Computed values

amorphous InGaZnO₄ cooled from the melt at 270 K/ps, Zn atom (with a share of the trapped electrons; neighbours O at 1.91 and 1.93 Å; nearest metal In at 2.61 Å; 1.48 Å from the defect) at an O vacancy holding one H (charge -1; as H on metal; the missing O was bonded to 2 In and 1 Ga; nearest metals Zn at 1.5 Å, In at 1.9 Å, Zn at 2.1 Å, Zn at 2.6 Å and Ga at 3.0 Å) / r2SCAN ΔSCF (remark: not checked against measurements; a learned potential made the glass; metals trap two of the electrons, and in HSE06 such forms are almost never as stable as charge +1; includes a lasting rearrangement of the glass; without the cell's charged background, about 0.2 eV higher per unit of positive charge) / ΔEB(Zn 2p) with respect to the pristine-film Zn average: 0.42 eV
amorphous 3:1:2 indium-gallium-zinc oxide, Zn atom (neighbours O at 1.86, 1.95, 1.98 and 2.19 Å; nearest metal Zn at 2.85 Å), defect-free, quenched sample 7 / LAK ΔSCF on r2SCAN geometries (remark: not checked against measurements; a learned potential made the glass) / ΔEB(Zn 2p) with respect to the pristine-film Zn average: -0.12 eV
amorphous In-Zn oxide (In:Zn = 1:3), Zn atom (with a share of the trapped electrons; neighbours O at 1.97, 1.97 and 2.07 Å; nearest metal Zn at 2.52 Å; 2.16 Å from the defect) at interstitial H (charge -1; as a hydroxyl; nearest metals Zn at 2.2 Å, Zn at 2.4 Å, Zn at 2.4 Å, Zn at 2.4 Å and Zn at 2.4 Å) / LAK ΔSCF on r2SCAN geometries (remark: not checked against measurements; a learned potential made the glass; it may ionize in a larger cell; metals trap two of the electrons, and in HSE06 such forms are almost never as stable as charge +1; without the cell's charged background, about 0.2 eV higher per unit of positive charge) / ΔEB(Zn 2p) with respect to the pristine-film Zn average: -0.30 eV